According to r2SCAN+rVV10, one Ar atom in amorphous phase of CaMgSi2O6 (at one cell's bottleneck, in a ring of 1 Ca, 2 Mg, 3 Si and 6 O atoms, centred 1.12 Å from the nearest atom of the undisturbed glass, closest contact Ar to O 2.60 Å, at the transition state) (remark: a learned potential made the glass; bonds of the glass change) has a q_Bader(Ar) of -0.02 e, a maximum host-atom displacement of 1.61 Å and a glass strain energy of 1.50 eV.
According to r2SCAN+rVV10, one Ar atom in amorphous Hf2Si2O5N2 (at one cell's bottleneck, in a ring of 4 Hf, 1 Si and 5 O atoms, centred 1.85 Å from the nearest atom of the undisturbed glass, closest contact Ar to Hf 2.42 Å, at the transition state) (remark: a learned potential made the glass; bonds of the glass change) has a q_Bader(Ar) of -0.03 e, a maximum host-atom displacement of 1.38 Å, a glass strain energy of 2.38 eV and a residual network strain energy once the penetrant is removed of 0.31 eV.
At the r2SCAN+rVV10 level, one Ar atom in amorphous phase of Sc2O3 (at one cell's lowest site, centred 2.08 Å from the nearest atom of the undisturbed glass, closest contact Ar to O 2.66 Å, at rest) (remark: a learned potential made the glass; bonds of the glass change) shows a q_Bader(Ar) of -0.05 e, a maximum host-atom displacement of 1.05 Å, a glass strain energy of 0.39 eV and a residual network strain energy once the penetrant is removed of 0.08 eV.
According to DFT-r2SCAN, Ar at a vacancy trap on the Ti sublattice of TiAlN2 (I4_1/amd, #141) (Ar next to 6 N and 7 Ti and 5 Al, one Al atom moved from its own site to a site of Ti) has an Ar Bader charge of -0.16 e and a V_Bader(Ar) of 13.0 Å³.
According to r2SCAN+rVV10, one Ar atom in amorphous phase of La2Si2O7 (at one cell's lowest site, centred 2.63 Å from the nearest atom of the undisturbed glass, closest contact Ar to O 2.80 Å, at rest) (remark: a learned potential made the glass) has a q_Bader(Ar) of -0.02 e, a maximum host-atom displacement of 0.20 Å and a glass strain energy of 0.12 eV.